hexagonal AlMn₃Nb₂ (P6₃/mmc) (without spin polarization) was studied in r2SCAN meta-GGA, where its energy of formation equals -0.01 eV/atom.
Within r2SCAN meta-GGA, the (13-41) face of rhombohedral VSi₁₅N₃₂ (R-3) is found to have a surface energy of 2.88 J/m2.
Experimentally, Cu2MgSnSe4 (tetragonal, I-42m) has a density of 5.188 g/cm³ (directly measured density). Within r2SCAN+rVV10, Cu2MgSnSe4 (I-4) is found to have a density of 5.13 g/cm³, an energy above competing phases of 29 meV/atom and a cohesive energy of 3.63 eV/atom.
TaPd5 (Cmmm) was studied in r2SCAN meta-GGA, where its density equals 13.01 g/cm³, its energy above competing phases equals -11 meV/atom, its cohesive energy equals 5.14 eV/atom and its states at Fermi level equals 0.47 per eV per atom.
monoclinic Ba₂KI₅ (P2₁/c) was studied in r2SCAN+rVV10, where its shear modulus equals 8 GPa and its Young's modulus equals 22 GPa.
When Ni7Pr2 (phase not stated) is measured, the saturation moment per atom is 0.484 μB. Within r2SCAN meta-GGA, rhombohedral Ni₇Pr₂ (R-3m) (remark: 4f moments left out) is found to have a largest atomic moment of 0.49 μB, a magnetisation of 0.15 T, a size of the spin polarisation at Fermi level of 44 % and a lead of parallel spins over the best other order of 30 meV per magnetic atom.
Ir3InGa2 (P4/mmm) was studied in r2SCAN meta-GGA, where its shear modulus equals 81 GPa and its Young's modulus equals 216 GPa.
monoclinic W₂SmTlO₈ (C2/c) was studied in HSE06 hybrid DFT (remark: 4f levels left out), where its calculated band gap equals 4.61 eV.
The (310) face of tetragonal Sc₅GeTe₄ (I4/m) was studied in DFT (PBEsol), where its surface energy equals 0.52 J/m2.
orthorhombic AlFe₂Sm (Pmma) was studied in r2SCAN meta-GGA, where its volume equals 17.9 Å³/atom.
The (-111) face of triclinic Al₇In₂₄BN₃₂ (P1) was studied in r2SCAN meta-GGA (remark: may be polar), where its surface energy equals 1.46 J/m2.
Within r2SCAN meta-GGA, orthorhombic WGa₂₀Sc₁₁O₄₈ (F222) is found to have a bulk modulus of 183 GPa.